Calculations on Fe on Si's site in alpha-quartz SiO2 (P3221) (charge +1, spin 3/2, about C2 symmetry, nucleus: O with 2 Si at 1.60 to 1.63 Å, 3.5 Å from the atom with the most spin, mean of 2 alike) with r²SCAN on HSE06 geometries yield an eQV_zz/h at the ¹⁷O nucleus of -5.18 MHz and an integrated spin magnetization in the atom's Voronoi volume of 0.004 electrons.
Calculations on $\mathrm{O_{i}}$ in hafnium oxide (Pca2$_{1}$) (charge -1, spin 1/2, about C1 symmetry, nucleus: O with 3 Hf at 2.03 to 2.18 Å, 2.37 Å from the atom with the most spin) with r²SCAN on HSE06 geometries (remark: this charge is never the stable one; the electron may be partly the host's own) yield an eQV_zz/h at the ¹⁷O nucleus of 1.09 MHz and an integrated spin magnetization in the atom's Voronoi volume of 0.018 electrons.
With r²SCAN on HSE06 geometries, we obtain for $\mathrm{N_{i}}$ in α-alumina (charge +2, spin 1/2, about C1 symmetry, nucleus: O with 4 Al at 1.87 to 2.00 Å, 2.32 Å from the atom with the most spin) (remark: a lower, rearranged state exists) an eQV_zz/h at the ¹⁷O nucleus of 2.32 MHz and an integrated spin magnetization in the atom's Voronoi volume of 0.055 electrons.